Simulation summary

## TaHBr₄ on Al-terminated Al₃Ta(110)
rev-vdW-DF2 results
shortest Ta–Al bond length between adsorbate and surface: 2.77 Å
shortest bond from adsorbate Ta to surface Ta: 2.87 Å
shortest Br–Al bond length between adsorbate and surface: 2.48 Å
shortest H–Al bond length between adsorbate and surface: 1.72 Å
longest tantalum-bromine bond length in the adsorbate: 2.85 Å
d_Ta–H of the adsorbed species: 1.83 Å